Simulation summary

the reaction Ti(CH3)2Cp2* → Ti(CH2)(CH3)Cp2* + H* on Si-terminated C54-TiSi2(111) precovered with 17.6 Ti per nm², 1.82 nm² cell; RPBE//rev-vdW-DF2 (remark: the program warned about an electronic state; it may split as it lands); activation barrier from the adsorbed reactant 0.32 eV